Computed values

1. (110) NbTiHfSi$_6$ surface (No. 44), 6.9 Å film: PBEsol calculated band gap 0.0 eV
2. Au5Cu (Cmmm), (100) surface, 9.8 Å film: HSE12s calculated band gap 0.0 eV
3. (100) Ag$_2$Zr surface (No. 139), 8.8 Å film: WC calculated band gap 0.0 eV
4. PtLa$_2$Se (No. 194): HSE06 calculated band gap 0.0 eV
5. Ni$_2$YLaO$_5$ (No. 6): r²SCAN calculated band gap 1.1 eV
6. (100) trirutile Li$_2$GeF$_6$ surface, 9.2 Å film: HISS calculated band gap 6.8 eV
7. (100) PdTa$_3$ surface (No. 65), 6.9 Å film: mBEEF calculated band gap 0.0 eV
8. (001) Pt$_2$LaGe surface (No. 63), 12.5 Å film: r²SCAN calculated band gap 0.0 eV
9. WCa$_3$N$_3$ (No. 176): OFR2 calculated band gap 0.0 eV
10. (100) Ag$_4$Ti surface (No. 87), 9.6 Å film: vdW-DF-cx calculated band gap 0.0 eV
11. (11$\bar{2}$0) Zn$_2$CaSrSi$_2$ surface (No. 164), 10.5 Å film: HSE06 calculated band gap 0.3 eV
12. (100) CoIr$_2$Mo surface (No. 139), 3.8 Å film: PBEsol+DMFT calculated band gap 0.0 eV